First-principles data

[MACE-MPA-0 (machine-learned potential)] Cu6SeTe5 (Cm, #8): E_form = -0.1 eV atom⁻¹
[DFT (PBE)] Fe5Co4Pd (P4/mmm, #123), (001) biaxial strain, ε = -2% (remark: doubtful: the k-mesh, or the interpolation on it, may be too coarse): average DOS within approximately ±0.2 eV of the Fermi level = 0.724 states/eV per atom, spin polarisation near the Fermi level = -56.02 %
[SevenNet-0 (machine-learned potential)] BaSrRu2O6 (Fm-3m, #225) (remark: without LO-TO splitting): top zone-centre optical mode = 572 1/cm
[HSE06@PBE] Ge6SSe2Te3 (C2, #5), (001) biaxial strain, ε = +1% (remark: doubtful: the step to a band edge, which was taken from another method's bands, may not hold here): theoretical minimum direct band gap = 0.597 eV
[PET-OMAD-S (machine-learned potential)] rock-salt ScSb (Fm-3m): Voigt–Reuss–Hill shear modulus = 36.36 GPa, E_VRH = 92.57 GPa, elastic stiffness c11 = 166.9 GPa, elastic stiffness c12 = 18.55 GPa, elastic stiffness c44 = 21.57 GPa
[DFT (PBEsol)] chromium(III) tantalate (Cmmm, #65): largest local magnetic moment (spin contribution) = 2.381 Bohr magnetons
[r2SCAN meta-GGA] Sn2PtS4Se2 (P3m1, #156), at 4 GPa (remark: doubtful: the gap is so narrow that the bands may be crossed or inverted): theoretical energy band gap = 0.1 eV
[DFT (PBE)] Nb5CN4 (P-6m2, #187), at 12 GPa: average DOS within approximately ±0.2 eV of the Fermi level = 0.280 states/eV per atom